Calculated properties

compound & system & functional & Cd 5s share of the extra electron's orbital in the relaxed anion [%] & S 3p share of the extra electron's orbital in the relaxed anion [%] & share of the extra electron's orbital in the relaxed anion that lies outside the free atoms' occupied shells [%] & root-mean-square radius of the extra electron's orbital in the relaxed anion [Å] \\
\hline
gaseous CdS & name: cadmium monosulfide & ωB97M-V//ωB97X-D3(BJ) & 40 & 40 & 18 & 2.4 \\